crystal	case	functional	remark	shortest bond length Mo-Mo [Å]	longest bond length Mo-Mo [Å]	bond length Mo-Br (to the adsorbate) [Å]	bond length Mo-Hf (to the adsorbate) [Å]
pristine molybdenum (110) substrate	surface Mo atom (bonded to 10 Mo, and to Br and Hf of the adsorbate; level with the adsorbate-free surface's top heavy atom; one of 4 alike) beside intact adsorbed HfBr4, coverage 0.89 × 10¹⁴ cm⁻²	r²SCAN+rVV10	partly dissociated, with a bond stretched by over 18%	2.66	3.18	2.69	2.74